DFT results

Formula & System & Functional & Remark & Result \\
\hline
surface step CHCHCCHCCH* + O* → CHCHCCHCC* + OH* on the (100) face of iridium & - & RPBE//rev-vdW-DF2 & not checked against measurements & reaction energy with each species adsorbed separately 0.16 eV \\
C₂H₂* → CHC* + H* on Rh(100) & - & RPBE//rev-vdW-DF2 & not checked against measurements & reaction energy with each species adsorbed separately 0.16 eV \\
surface reaction (CH₃)₃CNH_ads → CH₃C(CH₃)NH_ads + CH₃_ads at the Hf/N-terminated (100) surface of HfN & - & rev-vdW-DF2 & not checked against measurements & reaction energy with each species adsorbed separately 0.05 eV \\
Cl transfer to the surface (SiH₂Cl₂* → SiH₂Cl* + Cl*) on the Si-terminated (112) slab of tetragonal WSi₂ with a preadsorbed W layer of 18.5 atoms nm⁻² & simulation cell of 1.24 nm² in the surface plane & RPBE//rev-vdW-DF2 & not checked against measurements; the surface itself rearranges; an adsorbed state may be short-lived; it may split as it lands; the layer is metastable & reaction energy with each species adsorbed separately -1.27 eV \\
cyclo[CH(SiI₂)CHCHCHCH]_ads → cyclo[CH(SiI)CHCHCHCH]_ads + I_ads at the Co/Si-terminated CoSi₂(110) surface & - & RPBE//rev-vdW-DF2 & not checked against measurements & reaction energy with each species adsorbed separately -0.25 eV \\
reaction Si(CH3)3(OCH(CH2N(CH3)2)(CH3))* → Si(CH3)2(OCH(CH2N(CH3)2)(CH3))* + CH3* on Ni(111) & - & rev-vdW-DF2 & not checked against measurements & reaction energy with each species adsorbed separately -0.49 eV \\
F-covered monoclinic ZrO₂(1̄11), 18.0 F atoms/nm² & ligand transfer F* + AlCl(CH3)2 → Cl* + AlF(CH3)2, which hands Cl to a top Zr atom (originally bonded to 5 F and 3 O; already with 2 Cl in place of as many F), lateral cell area of 1.33 nm² & RPBE//r²SCAN+rVV10 & not checked against measurements; the ligand ends on another atom; the starting surface has a lower form; the surface is metastable, as it has a lower form & ΔE (separated reactants → separated products) 0.26 eV; E_des of the gaseous product -0.12 eV \\
GaAs(110), with one OH on each top Ga and one H on each top As & etch step *Ga + *OH + HCl(g) → *Ga-Cl + H2O(g) (HCl turning OH into H2O), 1.35 nm² cell & rev-vdW-DF2//r²SCAN+rVV10 & not checked against measurements; the surface is metastable, as it has a lower form & ΔE (separated reactants → separated products) -0.77 eV; energy of the adsorbed products relative to the separated reactants, before desorption -1.28 eV; E_des of the gaseous product 0.50 eV \\
reaction C2H4* → 2 CH2* on Al/Cu-terminated θ-CuAl2(101) & - & optB88-vdW//rev-vdW-DF2 & not checked against measurements & reaction energy with each species adsorbed separately 0.36 eV \\
surface reaction N₂H₄(ads) → 2 NH₂(ads) on Ru(0001) with CH₃ preadsorbed at a coverage of 5.9 nm⁻² & simulation cell of 1.02 nm² in the surface plane & RPBE//rev-vdW-DF2 & not checked against measurements & reaction energy with each species adsorbed separately -1.75 eV \\
C5H7O2* (acac) → CH₃CCHC(CH₃)O* + O* on mixed Al/Ru-terminated RuAl(110) & acac: acetylacetonate & optB88-vdW//rev-vdW-DF2 & not checked against measurements & reaction energy with each species adsorbed separately -0.53 eV \\
elementary step cyclo[CH(SiI₂)CHCHCHCH]* → (Cp)* + SiI₂* on Ni/Si-terminated (010) NiSi in the b < a < c axis convention & - & r²SCAN+rVV10//rev-vdW-DF2 & not checked against measurements; a bond is so stretched that an adsorbate may be little more than its pieces & reaction energy with each species adsorbed separately -0.37 eV \\
OSG network (SiCOH) of composition Si₃₀C₁₀O₅₅H₃₀ with a third as many CH3 groups as silicon atoms & reaction Si-O + H2S → Si-SH + H-O of one molecule with one Si-O bond, at one 1.63 Å bond selected for a low product energy, attacked Si coordinated by 3 O and 1 C, leaving O by 2 Si, Si–O–Si angle 151° & r²SCAN on r²SCAN+rVV10 geometries & the same calculation in r2SCAN+rVV10 missed its lab check on reaction energies; the glass is a bond-switching model & E(product) − E(empty glass) − E(free molecule) 0.19 eV \\
the reaction AlH(CH3)2* → Al(CH3)2* + H* on Al/Sc-terminated Al3Sc(111) precovered with 2.5 Me-amd per nm² & 2.03 nm² cell, Me-amd: N,N'-dimethylacetamidinate & optB88-vdW//rev-vdW-DF2 & this method puts whole depositions too far uphill & reaction energy with each species adsorbed separately -0.23 eV \\
Si(111), with one F on each top Si atom & etch step (*Si)SiF3 + Cl(g) → *Si• + SiClF3(g) (Cl• breaking the last Si-Si back bond; once the site has reacted with 2 F2), 1.15 nm² cell & rev-vdW-DF2//r²SCAN+rVV10 & not checked against measurements; an adsorbed atom starts beneath the surface; its electronic state is in doubt; without the halogen atom's spin-orbit coupling & energy of the adsorbed products relative to the separated reactants, before desorption -3.13 eV \\
GeSe₂ glass & reaction Ge-Se + H2O → Ge-OH + H-Se of one molecule with one Ge-Se bond, for one representative 2.39 Å Ge–Se bond, attacked Ge coordinated by 4 Se, leaving Se by 2 Ge, Ge–Se–Ge angle 78° & r²SCAN+rVV10 & this method missed its lab check on reaction energies; a learned potential made the glass & E(product) − E(empty glass) − E(free molecule) 0.37 eV \\
AlClF₂* → AlClF* + F* on the Al-terminated NiAl(100) surface & - & r²SCAN+rVV10//rev-vdW-DF2 & this method puts whole depositions too far uphill & reaction energy with each species adsorbed separately 0.18 eV \\
CH₃CH₂OH* → CH₃CH₂O* + H* on Pt(111) & - & RPBE//rev-vdW-DF2 & not checked against measurements & reaction energy with each species adsorbed separately 0.80 eV \\
the reaction SiH2Cl2* → SiHCl2* + H* on Si-terminated IrSi(011) (axes b < a < c) precovered with 5.1 F per nm² & 1.57 nm² cell & rev-vdW-DF2 & not checked against measurements; it may split as it lands & reaction energy with each species adsorbed separately -1.34 eV \\
densified glassy SiO₂ & reaction Si-O + H2 → Si-H + H-O of one molecule with one Si-O bond, for one representative 1.63 Å Si–O bond, attacked Si coordinated by 4 O, leaving O by 2 Si, Si–O–Si angle 131° & rev-vdW-DF2 on r²SCAN+rVV10 geometries & the same calculation in r2SCAN+rVV10 missed its lab check on reaction energies; the glass is a bond-switching model & E(product) − E(empty glass) − E(free molecule) 1.73 eV \\
Ge(110):F with one F per top Ge & etch step (*Ge)(*GeF)2GeF + F(g) → (*GeF)2GeF2 + *Ge• (F• breaking the Ge-Ge back bond), lateral cell area of 1.36 nm² & HSE06-D3(BJ)//r²SCAN+rVV10 & not checked against measurements & reaction energy with the separated reactants as the zero of energy -2.71 eV \\
the reaction Ti(N(CH3)2)4* → Ti(N(CH3)2)3* + N(CH3)2* on Si/Ti-terminated Ti5Si3(0001) & - & r²SCAN+rVV10//rev-vdW-DF2 & this method puts whole depositions too far uphill; run without spin, with rev-vdW-DF2's change with spin added; the program warned about an electronic state & reaction energy with each species adsorbed separately -1.26 eV \\
reaction H2O* + O* → 2 OH* on Al/Cu-terminated η2-CuAl(001) (axes b < c < a) & - & RPBE//rev-vdW-DF2 & not checked against measurements & reaction energy with each species adsorbed separately -0.78 eV \\
N(CH₃)₃* → CH₃N(CH₂)CH₃* + H* on the Al-terminated Ni₂Al₃(101̄1) surface & - & optB88-vdW//rev-vdW-DF2 & not checked against measurements & reaction energy with each species adsorbed separately -0.64 eV \\